DFT results

SG4 gives the (0001) surface of D024 ZrPt3 (16.2 Å slab) (remark: doubtful: it includes the strain energy of another functional's geometry) a γ_surf of 2.20 J/m^2.
HSE06 hybrid DFT predicts that the (100) surface of BaIrNiAs2 (No. 119) (10.0 Å slab) (remark: doubtful: it includes the strain energy of another functional's geometry) has a γ_surf of 0.61 J/m^2.
HSE06 hybrid DFT gives the (110) surface of YScZnIn (F-43m) (5.0 Å film) (remark: doubtful: it includes the strain energy of another functional's geometry) a γ_surf of 1.12 J/m^2.
PET-OMat-S (machine-learned potential) gives the (100) surface of zirconium diselenide (No. 29) (6.7 Å slab) a γ_surf of 0.62 J/m^2.
HSE06 hybrid DFT gives the (001) surface of InAl8 (No. 139) (6.0 Å slab) (remark: doubtful: it includes the strain energy of another functional's geometry) a γ_surf of 0.90 J/m^2.
PET-OMat-S (machine-learned potential) gives the (100) surface of Nb2Fe (I4/mmm) (7.8 Å film) a γ_surf of 2.40 J/m^2.
PET-MAD-S 1.6 (machine-learned potential) gives the (010) surface of Sr8RhAu2 (No. 12) (9.6 Å slab) a γ_surf of 0.43 J/m^2.
SevenNet-l3i5 (machine-learned potential) gives the (001) surface of CaNiSi2 (Cmcm) (3.9 Å film) a γ_surf of 1.06 J/m^2.
DFT (PBEsol) gives the (100) surface of ordered In0.2Ga0.8As0.4Sb0.6 (No. 119) (8.5 Å slab) a γ_surf of 0.52 J/m^2.
DFT (PBEsol) predicts that the (11-20) surface of Co2Ni7 (No. 162) (8.5 Å slab) has a γ_surf of 2.73 J/m^2.
PET-OMat-S (machine-learned potential) gives the (010) surface of Ti2ZnGe3 (No. 38) (3.7 Å slab) a γ_surf of 1.44 J/m^2.
DFT-LDA gives the (10-10) surface of ScMoO2 (No. 166) (3.5 Å slab) (remark: doubtful: it includes the strain energy of another functional's geometry) a γ_surf of 1.83 J/m^2.
HSE06 hybrid DFT predicts that the (001) surface of LaAuIn (No. 62) (12.3 Å slab) (remark: doubtful: it includes the strain energy of another functional's geometry) has a γ_surf of 1.06 J/m^2.
DFT-LDA gives the (100) surface of CaB2C2 (No. 140) (5.3 Å slab) (remark: doubtful: it includes the strain energy of another functional's geometry) a γ_surf of 2.72 J/m^2.
DFT (PBEsol) gives the (110) surface of TaPt (Pmma) (8.7 Å film) a γ_surf of 2.98 J/m^2.
DFT (PBEsol) gives the (010) surface of ordered W0.5Mo0.5Ge0.5Si1.5 (No. 63) (11.9 Å slab) a γ_surf of 2.40 J/m^2.
PET-OMat-S (machine-learned potential) gives the (100) surface of Si2CGe (Fmm2) (3.5 Å film) a γ_surf of 1.03 J/m^2.
r2SCAN meta-GGA predicts that the (100) surface of PtNi2Cu5 (No. 139) (5.4 Å slab) has a γ_surf of 2.00 J/m^2.
r2SCAN meta-GGA predicts that the (11-20) surface of BaPt (No. 194) (12.5 Å slab) has a γ_surf of 0.73 J/m^2.
EAM (force field) predicts that the (100) surface of PtPd2Ag6 (C2/m) (8.4 Å film) has a γ_surf of 1.31 J/m^2.
PET-MAD-S 1.6 (machine-learned potential) gives the (10-10) surface of RaSr2S3 (No. 164) (11.3 Å slab) a γ_surf of 1.10 J/m^2.
PET-OMat-S (machine-learned potential) gives the (100) surface of TiMo8 (No. 12) (12.0 Å slab) a γ_surf of 3.04 J/m^2.
DFT (PBEsol) predicts that the (010) surface of Y6Rh5Cu (No. 65) (7.2 Å slab) has a γ_surf of 1.41 J/m^2.
Stillinger-Weber (force field) predicts that the (010) surface of Hg3STe2 (No. 44) (6.7 Å slab) has a γ_surf of 0.45 J/m^2.